Ti2Ta8Ir (C2/m); r2SCAN; average Bader charge of Ti: 1.00 e; average Bader charge of Ta: 0.03 e; average Bader charge of Ir: -2.20 e